| compound | symmetry | system | method | remark | result |
|---|---|---|---|---|---|
| sphalerite-type cadmium(II) telluride | - | Na-P pair (NaCd–PTe) | HSE06 | the host may rearrange around Na_Cd–P_Te(0); a lower state of Na_Cd–P_Te(0) may be missing; the host may rearrange around P_Te(+1) | binding energy Eb for (Na(Cd)–P(Te))⁰ formed from Na(Cd)¹⁻ + P(Te)¹⁺ (energy cost of separating the pair) 0.72 eV |
| InGa₇N₈ | Cm, No. 8 | neutral N vacancy (VN), Wyckoff position 4b (0.02, 0.26, 0.18), in the N-rich limit | r2SCAN | - | unrelaxed defect formation energy 2.92 eV |